Computed values

| crystal | symmetry | case | theory | remark | result |
|---|---|---|---|---|---|
| NiCo2Fe4Mn3(110) surface | #47 | film thickness 4.0 Å | MEAM (force field) | - | surface energy 1.80 J/m² |
| PuRu2Si2 | I4/mmm | - | mBEEF | - | density of states within about 0.2 eV of the Fermi level 1.428 states/eV per atom; spin polarisation near the Fermi level 61.71 %; largest spin moment on one atom 5.204 μB |
| Ga3ZnSc3Ge2(10-10) surface | #189 | film thickness 5.9 Å | r2SCAN+D3(BJ) | - | surface energy 1.28 J/m² |
| CoHf2N2(001) surface | #139 | film thickness 5.8 Å | PBEsol | - | net magnetic moment 0.16 μB per atom |
| beta-silver aluminate | - | Cu(Ag) center, 1-in-8 replacement | HSE06 | doubtful: a label or description may not fit the structure that was computed | mean distance from the doped site to its 4 nearest neighbours 2.221 Å |
| In2TeSe | P-6m2 | Zn substituting for In (next to 1 In and 3 Te), 1 in 16 | r2SCAN+D3(BJ) | doubtful: the moment doesn't fit the electron count, so bands are partly filled on this k-mesh | net spin moment of the cell 0.557 μB; largest spin moment on one atom 0.030 μB |
| Cd4SSe2Te(100) surface | #121 | film thickness 6.1 Å | HSE06 | - | ionization potential 6.51 eV |
| ScSbSe3 | - | Cd(Sb) center in a sheet, 1-in-4 replacement | HSE06 | doubtful: it includes the strain energy of another functional's geometry | substitution energy 0.01 eV |
| AgZrHf2N | #123 | B(i)× center, 30 atoms per supercell, pure elements as reference | MACE-MPA-0 (machine-learned potential) | - | formation energy -0.18 eV |
| Ga3InPd18Ta2 | #139 | - | HSE03 | - | calculated band gap 0.00 eV |
| Fe3Ge | #225 | Ni(Ge) center, 1-in-8 replacement | r2SCAN+rVV10 | - | substitution energy 0.21 eV |
| orthorhombic copper germanate | #51 | P(O) center (3-fold site), 1-in-24 replacement | rVV10 | not the ground state; doubtful | calculated gap between filled and empty levels 0.000 eV |
| Cu3Au-type InPt3 | - | Pb(In) center, Pb doping level: 12.5% | vdW-DF2 | - | density of states within about 0.4 eV of the Fermi level 0.800 states/eV per atom |
| WAg2Se4 | - | Ta(W) center in a sheet, 1-in-4 replacement | r²SCAN | - | lattice constant a 6.042 Å; height between the outermost atoms 2.985 Å; mean distance from the doped site to its 4 nearest neighbours 2.429 Å; change in area per atom 0.427 % |
| LiCsTeBr5Cl | #1 | - | PBEsol | - | mean electron effective mass 1.58 electron masses |
| TiBaS4(001) surface | #15 | film thickness 13.9 Å | HSE06 | - | calculated band gap 2.29 eV |
| Co3ZnTe4O12 | #2 | - | HSE06 | not the ground state | formation energy -1.17 eV per atom |
| InBi2Sb3Te9 | #156 | Pb(Bi) center (site 1 of 2), 1-in-6 replacement | r2SCAN+D3(BJ) | - | lattice constant a 4.308 Å; lattice constant c 30.86 Å; mean distance from the doped site to its 6 nearest neighbours 3.206 Å; change in volume per atom -0.651 % |
| RhNb | #51 | Au(Rh) center (site 1 of 2), 1-in-12 replacement | LDA | - | density of states within about 0.4 eV of the Fermi level 0.866 states/eV per atom |
| CuZnAs | P63mc | (11-20) surface, 4.1 Å film | HSE06 | - | calculated band gap 0.62 eV |
| AgAuScY(110) surface | #99 | film thickness 9.7 Å | HSE06 | doubtful: it includes the strain energy of another functional's geometry | surface energy 1.11 J/m² |
| Ni3Mg(0001) surface | #194 | film thickness 8.2 Å | r²SCAN | doubtful | net magnetic moment 0.41 μB per atom |
| AlCd2LiSe4 | #82 | Pb(Al) center, 1-in-5 replacement | PBEsol | - | substitution energy 2.22 eV |
| rubidium silanide(100) surface | #11 | film thickness 13.8 Å | HISS+SOC | doubtful: it includes the strain energy of another functional's geometry | surface energy 0.15 J/m² |